At the r²SCAN level, interstitial H in Y3Pt4Ge6 in P21/m shows a binding energy of an extra hydrogen atom to the host lattice of 0.14 eV, a relaxation volume Ω_rel of an interstitial hydrogen atom of 0.2 Å^3 and a change in total cell magnetisation on addition of one hydrogen atom of 0.00 μB. According to r²SCAN, an interstitial hydrogen atom in zirconium nitride Zr₂N in P4₂/mnm has a binding energy of an extra hydrogen atom to the host lattice of 0.63 eV, a relaxation volume Ω_rel of an interstitial hydrogen atom of -0.6 Å^3 and a change in total cell magnetisation on addition of one hydrogen atom of 0.00 μB. At the r²SCAN level, an interstitial hydrogen atom in platinum boride Pt₂B in Pnnm shows a binding energy of an extra hydrogen atom to the host lattice of -0.43 eV, a relaxation volume Ω_rel of an interstitial hydrogen atom of 3.0 Å^3 and a change in total cell magnetisation on addition of one hydrogen atom of 0.00 μB. At the PBEsol level, interstitial H in Pt3PbSn5 in Imm2 shows a binding energy of an extra hydrogen atom to the host lattice of -0.69 eV, a relaxation volume Ω_rel of an interstitial hydrogen atom of 8.8 Å^3 and a change in total cell magnetisation on addition of one hydrogen atom of 0.00 μB. According to r²SCAN, an interstitial hydrogen atom in tungsten technetium zinc silicide W₇Tc₅Zn₂Si₂₂ in P4/mmm has a binding energy of an extra hydrogen atom to the host lattice of -1.42 eV, a relaxation volume Ω_rel of an interstitial hydrogen atom of 3.7 Å^3 and a change in total cell magnetisation on addition of one hydrogen atom of 0.00 μB. At the r²SCAN level, interstitial H in NiZnAs in P4/nmm shows a binding energy of an extra hydrogen atom to the host lattice of -0.96 eV, a relaxation volume Ω_rel of an interstitial hydrogen atom of 4.6 Å^3 and a change in total cell magnetisation on addition of one hydrogen atom of 0.00 μB. At the r²SCAN level, an interstitial hydrogen atom in cobalt beryllium silicide Co₂BeSi in Fm3̄m shows a binding energy of an extra hydrogen atom to the host lattice of -1.44 eV, a relaxation volume Ω_rel of an interstitial hydrogen atom of 4.4 Å^3 and a change in total cell magnetisation on addition of one hydrogen atom of 0.00 μB. According to r2SCAN+rVV10, an interstitial hydrogen atom in scandium bismuth antimonide Sc₅BiSb₄ in P6₃/mmc has a binding energy of an extra hydrogen atom to the host lattice of -0.58 eV, a relaxation volume Ω_rel of an interstitial hydrogen atom of 2.6 Å^3 and a change in total cell magnetisation on addition of one hydrogen atom of 0.00 μB. According to r²SCAN, an interstitial hydrogen atom in yttrium scandium oxide Y₇ScO₁₂ in C2/c has a binding energy of an extra hydrogen atom to the host lattice of -1.95 eV, a relaxation volume Ω_rel of an interstitial hydrogen atom of 4.5 Å^3 and a change in total cell magnetisation on addition of one hydrogen atom of 1 μB. According to r²SCAN, an interstitial hydrogen atom in hafnium zirconium nitride Hf₃Zr₅N₈ in R3̄m has a binding energy of an extra hydrogen atom to the host lattice of -1.26 eV, a relaxation volume Ω_rel of an interstitial hydrogen atom of 3.1 Å^3 and a change in total cell magnetisation on addition of one hydrogen atom of 0.00 μB. At the r²SCAN level, an interstitial hydrogen atom in niobium tungsten carbide NbW₂C₃ in P6̄2m shows a binding energy of an extra hydrogen atom to the host lattice of -0.05 eV, a relaxation volume Ω_rel of an interstitial hydrogen atom of 2.2 Å^3 and a change in total cell magnetisation on addition of one hydrogen atom of 0.00 μB. According to r²SCAN, interstitial H in Y2Zr11C12 in P-3 has a binding energy of an extra hydrogen atom to the host lattice of 1.54 eV, a relaxation volume Ω_rel of an interstitial hydrogen atom of -0.3 Å^3 and a change in total cell magnetisation on addition of one hydrogen atom of -1 μB. According to r2SCAN+rVV10, an interstitial hydrogen atom in palladium platinum arsenide PdPtAs₄ in P2₁/c has a binding energy of an extra hydrogen atom to the host lattice of -1.10 eV, a relaxation volume Ω_rel of an interstitial hydrogen atom of 8.8 Å^3 and a change in total cell magnetisation on addition of one hydrogen atom of 0.00 μB. At the r²SCAN level, an interstitial hydrogen atom in CsCl-type InPd shows a binding energy of an extra hydrogen atom to the host lattice of -0.92 eV, a relaxation volume Ω_rel of an interstitial hydrogen atom of 5.2 Å^3 and a change in total cell magnetisation on addition of one hydrogen atom of 0.00 μB. At the r²SCAN level, an interstitial hydrogen atom in nickel aluminum silicide Ni₃Al₃Si₄ in Im3̄m shows a binding energy of an extra hydrogen atom to the host lattice of -1.10 eV, a relaxation volume Ω_rel of an interstitial hydrogen atom of 4.3 Å^3 and a change in total cell magnetisation on addition of one hydrogen atom of 0.00 μB. At the r²SCAN level, an interstitial hydrogen atom in Al₄BeB₂O₁₀ in P1̄ shows a binding energy of an extra hydrogen atom to the host lattice of -3.94 eV, a relaxation volume Ω_rel of an interstitial hydrogen atom of 3.3 Å^3 and a change in total cell magnetisation on addition of one hydrogen atom of 1 μB.